Calculated properties

zinc cadmium telluride (Zn2CdTe3) (space group #36), (100)-oriented surface, 6.6 Å thick film
functional: GGA-PBEsol
conduction band minimum below the vacuum level: 3.51 eV

manganese indium hafnium oxide (MnIn2HfO6) (space group #146), neutral indium-site vacancy (site 2 of 2), supercell size: 40 atoms, reference: pure elements
functional: HSE
remark: doubtful: it includes the strain energy of another functional's geometry
formation energy: 4.63 eV

Ca2Pd4InSn intermetallic (space group #164)
functional: GGA-PBEsol
D(E) averaged from about 0.2 eV below to about 0.2 eV above EF: 0.472 states/eV per atom
G_Hill: 32.84 GPa
E_VRH: 86.58 GPa
stiffness matrix element C11: 151.4 GPa
stiffness matrix element C12: 82.97 GPa
stiffness matrix element C13: 46.89 GPa

Ru3Ir (space group Pmmn), (100) surface, 4.3 Å film
functional: WC
work function: 5.15 eV

niobium iron arsenide (Nb6FeAs2) (space group #189)
functional: GGA-PBEsol
D(E) averaged from about 0.2 eV below to about 0.2 eV above EF: 0.753 states/eV per atom
G_Hill: 86.59 GPa
E_VRH: 227.7 GPa
stiffness matrix element C11: 329.9 GPa
stiffness matrix element C12: 155.7 GPa
stiffness matrix element C13: 144.1 GPa

YSc2N3 (space group P4/nmm), (100) surface, 6.5 Å film
functional: r²SCAN
surface formation energy: 2.37 J/m²

magnesium orthovanadate (space group #64), iridium replacing vanadium, 1-in-4 replacement
functional: r²SCAN
computed energy gap between occupied and unoccupied states: 1.378 eV

ordered Hg0.5Zn0.5Se (space group #122), copper replacing mercury, 1-in-10 replacement
functional: PET-OMat-S (machine-learned potential)
substitution energy E_sub: 0.26 eV

HfAgZn14 intermetallic (space group #38), neutral silver antisite on the zinc site (next to 11 Zn), simulation box of 32 atoms
functional: optB88-vdW
D(E) averaged from about 0.4 eV below to about 0.4 eV above EF: 0.289 states/eV per atom

calcium tin oxide (space group #63)
functional: mBEEF
remark: doubtful
hole conductivity effective mass (directional harmonic mean): 1.474 m_e

LaScGa2 intermetallic (space group #123), neutral lanthanum-site vacancy, supercell size: 32 atoms, reference: pure elements
functional: HSE
remark: doubtful: it includes the strain energy of another functional's geometry
formation energy: 1.64 eV

ordered W0.25Mo0.75S0.5Se1.5 (space group #6), neutral sulfur-site vacancy (next to 1 Mo and 2 W), simulation box of 24 atoms
functional: HSE
computed max. energy gap near EF: 0.834 eV
computed energy gap between occupied and unoccupied states: 0.834 eV

ordered Ta0.25Nb0.75As0.25P0.75 (space group #8), neutral arsenic antisite on the niobium site (site 1 of 6), simulation box of 32 atoms
functional: vdW-DF3-opt1
D(E) averaged from about 0.4 eV below to about 0.4 eV above EF: 0.369 states/eV per atom

La2Y2Ge2O (space group #139), nitrogen replacing oxygen, 1-in-5 replacement
functional: r²SCAN
lattice parameter a: 4.585 Å
c: 16.33 Å
average bond length at the dopant site (4 nearest neighbors): 2.281 Å
change in average atomic volume: 0.377 %

AlB3As4 (space group #160), (11-20)-oriented surface, 8.7 Å thick film
functional: SG4
remark: doubtful: it includes the strain energy of another functional's geometry
surface formation energy: 0.95 J/m²

CsK3Sc2In2O8 (space group C2/m)
functional: HSE
heat of formation: -2.18 eV/atom

IrPt2Al3 intermetallic (space group #139), neutral iridium antisite on the platinum site (next to 8 Al and 4 Ir), simulation box of 24 atoms
functional: optB88-vdW
D(E) averaged from about 0.4 eV below to about 0.4 eV above EF: 0.223 states/eV per atom

Cs2HfCl4Br2 (space group #12)
functional: PET-MAD-S 1.6 (machine-learned potential)
heat of formation: -2.24 eV/atom

IrGe4 (space group P3121), Pt substituting for Ir, 1 in 6
functional: BLYP
remark: doubtful: it includes the strain energy of another functional's geometry
substitution energy E_sub: 0.04 eV

barium niobium rhodium arsenide (BaNbRhAs2) (space group #119), (100)-oriented surface, 8.2 Å thick film
functional: WC
remark: doubtful: it includes the strain energy of another functional's geometry
surface formation energy: 1.25 J/m²

ZnAl3 intermetallic (space group #12), (010)-oriented surface, 4.2 Å thick film
functional: r²SCAN
work function: 4.35 eV

Rb3NaW2O8 (space group P-3m1), Se substituting for O (2-fold site), 1 in 24
functional: GGA-PBEsol
computed max. energy gap near EF: 3.734 eV
computed energy gap between occupied and unoccupied states: 3.734 eV

magnesium copper oxide (MgCu2O3) (space group #59)
functional: optPBE-vdW
D(E) averaged from about 0.4 eV below to about 0.4 eV above EF: 0.382 states/eV per atom

MgMnRhPt intermetallic, thin film exposing the (110) face, approx. thickness 9 Å, Li instead of the outermost Mg
functional: HISS
spin polarisation near the Fermi level: -15.52 %
maximum local spin moment: 4.486 Bohr magnetons